Calculated properties

## orthorhombic SnSi2GeO8 in Pmmm
DFT-PBE results
remark: doubtful: the cell and its end members may not have kept one structure
mixing energy relative to SnSi3O8 and SnGe3O8 in the Pmmm structure: 40.15 meV atom⁻¹